Calculated properties

rev-vdW-DF2 gives dissociation of adsorbed CuI into Cu and I on the Al-terminated (001) surface of θ-CuAl$_2$ at a precoverage of 15.7 Al adatoms per nm² (1.46 nm² surface supercell) (remark: the surface itself rearranges) a Cu-I bond length in the transition state (breaking bond) of 3.37 Å, a ν$_{imag}$ of the transition state (magnitude, slab frozen) of 17 cm-1, a net Bader charge of the adsorbate at the transition state of -2.16 e and a change in forward activation energy on including zero-point energy of 0.00 eV.